DFT results

pristine cobalt (0001) substrate, surface Co atom (bonded to 9 Co, and to Ge of the adsorbate; level with the adsorbate-free surface's top heavy atom; one of 2 alike) beside reacted GeCl4 (split into Ge (on Co) and 4 × Cl (on Co)), areal coverage of 1.19 per square nanometer by PBEsol ΔSCF on r²SCAN+rVV10 geometries (remark: its lab check passed, but had no case like this; other products may be lower; about the mean of a spin-split line) -> Co 2p3/2 chemical shift referenced to the substrate's own Co 2p3/2 line -0.13 eV
clean (010)-oriented NiSi surface (Pnma convention, b shorter than a and c), Co atom (bonded to 5 C and Co) of intact adsorbed dicobalt hexacarbonyl tert-butylacetylene, areal coverage of 0.44 per square nanometer by PBEsol ΔSCF on r²SCAN+rVV10 geometries (remark: not checked against measurements; the thin slab distorts; the surface is metastable, as it has a lower form; partly dissociated, with a bond stretched by over 18%; a bond of the surface opens; less sure for a transition metal in a compound) -> core-level Co 2p3/2 binding-energy shift (relative to Co bonded to 5 C and Co in gaseous CCTBA, after adding the adsorbate-free surface's work function) -2.73 eV